DFT results

Ba2 Co1 Cu1 N2 (Pbcm, orthorhombic) by r2SCAN → maximum local magnetic moment 1.43 μB, μ_0M_s 0.00 T, unsigned degree of spin polarisation at EF 0.00 %, energy of the lowest non-ferromagnetic order relative to the ferromagnetic state -191 meV per magnetic atom